Simulation summary

Crystal	Symmetry	Case	experimental value	Method	Remark	Result
MoS2	-	sheet, +1% biaxial strain in its plane	-	MACE-MPA-0+D3(BJ) (machine-learned potential)	-	E$_{strained}$ − E$_{unstrained}$ 2.739 meV/atom; average in-plane stress σ$_{2D}$ (+ tensile, − compressive) 1.402 N/m
cubic BaTiO3	Pm-3m	-	band gap = 3.41 eV (thermal gap from high-temperature equilibrium conductivity (above 600 C), conductivity minimum vs PO2)	r²SCANh	-	theoretical electronic band gap 2.97 eV
TiSi4C5	R3m	-	-	DFT-PBEsol	-	formation energy -0.19 eV per atom
AlB$_3$P$_4$	Amm2, No. 38	-	-	rVV10	-	volume 18.6 A^3/atom
Ga$_3$AlP$_3$As	Cm, No. 8	-	-	DFT-PBEsol	-	a 12.89 angstrom; unit-cell edge length b 3.888 angstrom; cell length c 6.737 angstrom; calculated density 4.034 g cm⁻³; average nearest-neighbor distance ⟨d$_{NN}$⟩ 2.365 angstrom; conventional-cell β 100.0 °
SiSn	Imm2, No. 44	-	-	HSEsol	-	theoretical electronic band gap 0.26 eV
Ca$_2$TiRuO$_6$	Fm$\bar{3}$m, No. 225	-	-	DFT-PBE	-	formation energy -2.41 eV per atom
MgCdHgSe$_3$	P3m1, No. 156	-	-	DFT-PBEsol	-	volume 27.7 A^3/atom
fluorite-type SiO$_2$	-	-	-	DFT-PBEsol	doubtful: it includes the strain energy of another functional's geometry	E − E(Pna21) 1145 meV/atom
sudburyite (PdSb)	P63/mmc	+1.5% biaxial strain in the (10-10) plane	-	DFT-PBE	without LO-TO splitting	ω$_{max}$(Γ) 172 cm^-1
TaP	P$\bar{6}$m2, No. 187	-	-	DFT-PBEsol	-	DOS near E$_F$ (about ±0.2 eV) 0.148 states/eV per atom
Cs$_3$Sb	P6$_3$/mmc, No. 194	-	-	DFT-r2SCAN	-	volume 56.3 A^3/atom